Hf₂ZrNi₄Ge₂Si₂ [Imm2] | GAM | average volume per atom: 14.2 Å3/atom
TiHf2S6 [P-31m], sheet, 1 layer | rev-vdW-DF2 | CBM depth below vacuum: 5.65 eV
K₄SnPbSe₂Te₂ [Pm] | r2SCAN+D3(BJ) (remark: doubtful: it includes the strain energy of another functional's geometry) | enthalpy of mixing ΔH_mix from the P21/m end members K₂PbSeTe and K₂SnSeTe: 0.193 meV per atom
Cu₆AlAg [Cmmm] | r2SCAN | average volume per atom: 12.6 Å3/atom
ruthenium dioxide (RuO₂) [P4₂/mnm] | PBEsol+DMFT | largest local d moment surviving at long times in the paramagnet: 0.675 μB | largest instantaneous d-electron local moment: 1.669 μB
Al2O3 [C2/c], (110) surface, 9.3 Å film | LDA (remark: doubtful: it includes the strain energy of another functional's geometry) | surface energy σ: 1.48 J m⁻² [lab value: Al2O3 (phase not stated): mean surface energy 0.905 J/m² (polycrystal)]
Ba₂Ca₂PBiO [I4mm], point defect Sr_Ba (6-fold site), sublattice concentration 1/10 | MS-B86bl (remark: doubtful: it includes the strain energy of another functional's geometry) | substitution energy E_sub: 0.07 eV
HfTi₆Sn₄ [R-3m] | HSE06 | computed VBM–CBM gap: 0.00 eV
Na₂YInI₆ [R3], point defect In_Na⁰ (site 1 of 2), 30-atom cell, chemical potentials of the pure elements | HSE06 | E_form: 1.91 eV
LiCuAl₂Se₄ [I-42m], point defect v_Cu⁰, calculated in a cell of 32 atoms | vdW-DF2 | computed largest E_g near the Fermi energy: 1.638 eV | computed energy gap between occupied and unoccupied states: 0.000 eV
Ag2Zn5Al [I4/mmm] | HSE06 | mean density of states in a window of roughly ±0.4 eV centred on E_F: 0.247 states/eV per atom
ZrTeS₄, free-standing 2D crystal | HLE17 | VBM depth below vacuum: 7.67 eV